Computed values

an adatom of W on free-standing monolayer 2H-WSe2 by HSE06 → stable defect charge q (EF = midgap) 0.00 e, most positive stable charge state 1 e, q_min (stable charge states) -1 e
Al on S's site in free-standing monolayer 2H-WS2 by HSE06 → stable defect charge q (EF = midgap) 0.00 e, most positive stable charge state 1 e, q_min (stable charge states) -1 e